r²SCAN run on GaCo4Ti5 (#123) finished: average partial charge on titanium by Bader partitioning = 1.25 e, average partial charge on cobalt by Bader partitioning = -1.29 e, average partial charge on gallium by Bader partitioning = -1.09 e
r²SCAN run on Ga4V2Zr (#139) finished: occupation n_4d per Zr atom = 3.2, normalized first moment of the occupied Zr 4d projected density of states about E_F = -2.13 eV, occupation n_3d per V atom = 4.0, normalized first moment of the occupied V 3d projected density of states about E_F = -1.82 eV, occupation n_4s per Ga atom = 1.0, normalized first moment of the occupied Ga 4s projected density of states about E_F = -7.37 eV
r2SCAN+U run on NaCl-type CeO finished: unscreened Drude plasma energy = 5.33 eV, position of the lowest plasmon resonance = 4.19 eV, extent of the optically clear region above the plasmon energy = 0.00 eV, plasmonic figure of merit −ε′/ε″ at 633 nm = 0.85, solar absorptivity of the opaque material = 35 %, daylight transmittance of a 10 nm film = 48 %
r²SCAN run on AgMgCa4 (#216) finished: Drude plasma energy ħΩ_p = 2.57 eV, rms band velocity at the Fermi level = 3.00 ×10⁵ m/s, ρ·λ = 23.7 ×10⁻¹⁶ Ω m²
r²SCAN run on Ru4Ti5Hf (#123) finished: Im ε_inter at ħω = 3 eV = 25, Im ε_inter at ħω = 5 eV = 13
r2SCAN+U run on CsCoCrF6 (C2/m) finished: average partial charge on cesium by Bader partitioning = 0.95 e, average partial charge on cobalt by Bader partitioning = 1.57 e, average partial charge on chromium by Bader partitioning = 2.07 e, average partial charge on fluorine by Bader partitioning = -0.76 e
r2SCAN+rVV10 run on Cs2TlI5 (I4mm) finished: occupation n_5p per Cs atom = 6.0, mean energy of the filled cesium 5p states measured from the valence band edge = -7.71 eV, occupation n_6s per Tl atom = 1.3, mean energy of the filled thallium 6s states measured from the valence band edge = -6.00 eV, occupation n_6p per Tl atom = 1.6, occupation n_5p per I atom = 5.4
r²SCAN run on PtRh6Ni5 (#65) finished: occupation n_3d per Ni atom = 8.7, normalized first moment of the occupied Ni 3d projected density of states about E_F = -2.30 eV, occupation n_4d per Rh atom = 8.3, normalized first moment of the occupied Rh 4d projected density of states about E_F = -2.96 eV, occupation n_5d per Pt atom = 8.9, normalized first moment of the occupied Pt 5d projected density of states about E_F = -3.94 eV
r²SCAN run on RhCuF6 (#163) finished: saturation magnetisation μ_0M_s = 0.26 T
r²SCAN run on Ga2Mn2Ge (#12) finished: occupation n_4s per Ge atom = 1.4, normalized first moment of the occupied Ge 4s projected density of states about E_F = -9.34 eV, occupation n_4p per Ge atom = 2.9, normalized first moment of the occupied Ge 4p projected density of states about E_F = -3.92 eV
r²SCAN run on Ca2PdAg (Fm-3m) finished: reflectivity at 450 nm = 45 %, reflectivity at 550 nm = 73 %, reflectivity at 633 nm = 77 %, reflectivity at 650 nm = 78 %
r²SCAN run on InIrZr2 (#123) finished: second-order elastic constant C11 = 237 GPa, second-order elastic constant C12 = 87.9 GPa, second-order elastic constant C13 = 78.0 GPa, second-order elastic constant C33 = 205 GPa, second-order elastic constant C44 = 69.4 GPa, second-order elastic constant C66 = 55.3 GPa
r²SCAN run on AlIn3Nb12 (#47) finished: L* = 80, a* (CIELAB colour) = 3, CIELAB b* = 1, C*_ab = 3
r2SCAN+rVV10 run on CsRbGeI4 (I4mm) finished: V/N = 44.9 A^3/atom
r2SCAN+rVV10 run on SnMn4Te8 (#166) finished: bulk modulus K = 29 GPa
r²SCAN run on Sc3TiC2Se2 (P3m1) finished: unscreened Drude plasma energy = 2.64 eV, minimum unscreened plasma energy over polarizations = 0.58 eV, position of the lowest plasmon resonance = 8.79 eV, interband absorption edge = 0.36 eV, solar absorptivity of the opaque material = 61 %, daylight transmittance of a 10 nm film = 31 %
r²SCAN run on Fe4TaY (#216) finished: net spin moment = 1.23 Bohr magnetons per atom
r2SCAN+rVV10 run on Bi2AuAgRb4 (#12) finished: Bader volume averaged over Rb sites = 31.8 Å³, Bader volume averaged over Ag sites = 34.6 Å³, Bader volume averaged over Au sites = 39.0 Å³, Bader volume averaged over Bi sites = 51.9 Å³
r²SCAN run on Sc2Co2Ga (Immm) finished: second-order elastic constant C11 = 194 GPa, second-order elastic constant C12 = 90.2 GPa, second-order elastic constant C13 = 88.2 GPa, second-order elastic constant C22 = 218 GPa, second-order elastic constant C23 = 59.4 GPa, second-order elastic constant C33 = 163 GPa
r2SCAN+rVV10 run on PuCuRbS3 (#63) finished: calculated smallest direct band-gap energy E_g,dir = 0.49 eV, bandgap calculated with spin–orbit coupling (SOC) = 0.22 eV
r2SCAN+rVV10 run on Au2BaS2 (#141) finished: calculated logarithmic volume derivative of the minimum direct bandgap = 1.98 eV, bulk modulus = 40.3 GPa
r²SCAN run on SnZrHf2N (#63) finished: density of states at the Fermi level with spin-orbit coupling = 0.45 per eV per atom
r2SCAN+SOC run on AlNaPo2 (#140) finished: magnitude of the valence-band spin splitting = 0.00 meV, α (VB spin splitting) = 0.00 eV Å, magnitude of the conduction-band spin splitting = 0.00 meV, linear spin-splitting coefficient of the conduction band = 0.00 eV Å
r²SCAN run on Mn2ScSe3 (C2/m) finished: average partial charge on manganese by Bader partitioning = 1.08 e, average partial charge on scandium by Bader partitioning = 1.63 e, average partial charge on selenium by Bader partitioning = -1.26 e
r2SCAN+rVV10 shifted to the HSE06 gap run on CaSn2N2 (R-3m) finished: calculated absorption onset relative to the band gap = 0.29 eV, E_onset (direct absorption, α = 10/μm) = 2.54 eV, 589 nm absorption coefficient due to k-conserving transitions = 0.61 per μm, limiting efficiency of a 0.5-micrometre-thick solar cell based on the direct absorption spectrum = 17.6 %
r²SCAN run on CaIr2Zn3 (P6/mmm) finished: unscreened Drude plasma energy = 4.57 eV, minimum unscreened plasma energy over polarizations = 2.56 eV, position of the lowest plasmon resonance = 12.91 eV, plasmonic figure of merit −ε′/ε″ at 633 nm = 0.57, solar absorptivity of the opaque material = 37 %, daylight transmittance of a 10 nm film = 35 %
r²SCAN run on IrRh2Mo (#63) finished: reflectivity at 450 nm = 69 %, reflectivity at 550 nm = 66 %, reflectivity at 633 nm = 65 %, reflectivity at 650 nm = 65 %
r²SCAN run on Ga2Ir4La3 (#12), 193Ir Mössbauer spectrum finished: site-averaged isomer shift δ_IS (rel. to Ir metal) = 0.89 mm/s
r2SCAN+rVV10 run on C6H10N6O4 (#2) finished: ΔH_f = -0.52 eV atom⁻¹
r²SCAN run on RhRuHf2 (#51) finished: mean imaginary part of the interband dielectric function from 800 to 2500 nm = 26
r2SCAN+rVV10 run on CuCs2As (#63) finished: minimum copper–arsenic bond distance d_min = 2.32 Å, minimum cesium–copper bond distance d_min = 3.57 Å
r²SCAN run on Sn2Co2Y (#11), 119Sn Mössbauer spectrum finished: average isomer shift relative to CaSnO3 or SnO2 = 1.65 mm/s